Computed values

Task: estimate the r2SCAN result for fergusonite lanthanum niobate.
Answer: crystallographic density Dx 5.85 g/cm3, E_compound − E_competing phases -84 meV per atom and E_coh 7.05 eV/atom
When it is measured, the density is 5.906 g/cm³ (monoclinic, powder, X-ray density, XRD unit cell).

Task: estimate the r2SCAN+rVV10 result for Fe2(C2H10N2)(SO4)2F2·2H2O (space group P-1).
Answer: volume 8.7 Å3/atom

Q: What does r2SCAN+rVV10 give for InGaTe (space group R-3m)?
A: The net spin moment is 0.00 μB per atom.

Task: estimate the r2SCAN+D4 result for HfTeSe4 (space group P2/m).
Answer: layer exfoliation energy 14.2 meV/Å²

Q: What does r2SCAN+rVV10 give for the (010) surface plane of Rb3InBi2 (space group Ibam)?
A: The valence band maximum below the vacuum level is 2.57 eV.

Task: estimate the RPBE result for the (001) surface plane of MnAl2 (space group P4/mmm) (remark: on (001), next to Al).
Answer: DFT-RPBE energy of side-by-side H2 dissociation products -0.54 eV

Q: What does r2SCAN, against HSE06's band edges give for Na in an interstitial position in Lu2Zr2O7 (space group C2/m)?
A: The donor CTL below the CB minimum is 0.55 eV, the deepest defect transition level, from the nearer of the VBM and CBM is 0.55 eV and the acceptor ionization energy is 5.41 eV.

Q: What does r2SCAN give for MgPd16Si15 (space group Cm)?
A: The incompressibility is 157 GPa.

Q: What does HSE06 give for Sr3CaHf4O12 (space group P4/mmm)?
A: The crystallographic density Dx is 7.22 g/cm3 and the E_compound − E_competing phases is 73 meV per atom.

Task: estimate the the study of doping limits (r2SCAN, against HSE06's band edges) result for Sc2TeS2 (space group Immm).
Answer: n-type Fermi-level limit below EC -0.22 eV, E_pin(p-type) − E_VBM 0.42 eV and min(n-type doping limit below CBM, p-type doping limit above VBM) -0.22 eV

Q: What does r2SCAN+rVV10 give for Hg3BeTe4 (space group I-42m) (remark: no self-trapped carrier was found)?
A: The hole self-trapping energy is 0.00 eV.

Q: What does HSE06 give for BaGa2B2O7 (space group Cmcm)?
A: The n-type Fermi surface complexity factor Nv*K* from HSE06 is 1, the HSE06 electron effective mass along the lightest direction is 0.38 mₑ, the HSE06 electron effective mass along the heaviest direction is 0.48 mₑ, the HSE06 minimum direct CB1–CB2 splitting near the CBM is 1.97 eV, the assured n-type complexity factor calculated with the HSE06 hybrid functional is 1 and the assured electron DOS mass mde calculated with the HSE06 hybrid functional is 0.44 mₑ.

Q: What does HSE06+D3 give for tetragonal silver indium sulfide?
A: The heat of formation is -0.53 eV/atom.

Q: What does r2SCAN+U give for alpha-nickel molybdate?
A: The volume is 12.3 Å3/atom.

Task: estimate the r2SCAN+rVV10 result for the (01-12) surface plane of Al2(CN2)3 (space group R-3c).
Answer: surface formation energy 0.69 J m⁻²

Q: What does r2SCAN give for LiIr3 (space group Imm2)?
A: The heat of formation is -0.20 eV/atom.

Q: What does r2SCAN+rVV10 give for ScSeS (space group P-1)?
A: The heat of formation is -1.73 eV/atom.

Q: What does band alignment (HSE06, as a correction to r2SCAN+U+rVV10) give for the (100) surface of BiGaO3 (space group Pnma) (against: CdTe)?
A: The HSE06 conduction band offset relative to CdTe is 1.83 eV, the HSE06 valence band offset (hole barrier) from CdTe is 0.61 eV and the lowest carrier injection barrier from CdTe calculated with the HSE06 hybrid functional is 0.61 eV.

Q: What does r2SCAN give for Ta2WBe2 (space group P4/mbm)?
A: The crystallographic density Dx is 13.94 g/cm3, the E_compound − E_competing phases is -22 meV per atom, the E_coh is 6.54 eV/atom and the electronic density of states at the Fermi level N(EF) is 0.40 per eV per atom.

Q: What does r2SCAN+rVV10 give for the (201) surface plane of As2Se2S (space group Pnma)?
A: The surface formation energy is 0.26 J m⁻².

Task: estimate the the study of adsorption in HSE06+D4 (starting from r2SCAN's structures) result for the (01-15) surface of LiMnI3 (space group R-3) (slab: large).
Answer: ΔE_ads(CO) at the HSE06-D4 level -0.47 eV

Task: estimate the HSE06, as a correction to r2SCAN+rVV10 result for the (011) surface plane of Cd(HF2)2 (space group Fddd).
Answer: E_vac − E_VBM (HSE06) 10.89 eV and electron affinity χ of the lowest-energy surface calculated with HSE06 3.69 eV

Q: What does r2SCAN+rVV10, against HSE06's band edges give for an In dopant on a Mg site in Mg2TeSe (space group R3m)?
A: The donor CTL below the CB minimum is 0.74 eV and the deepest defect transition level, from the nearer of the VBM and CBM is 0.74 eV.

Q: What does r2SCAN give for minium (red lead)?
A: The net spin moment is 0.00 μB per atom.